Simulation summary

Calculations on gamma-silicon nitride with PBEsol yield a ΔE relative to P63/m of 78.20 meV/atom.
With PBEsol, we obtain for gamma-germanium nitride (remark: doubtful) a ΔE relative to P63/m of 17.63 meV/atom.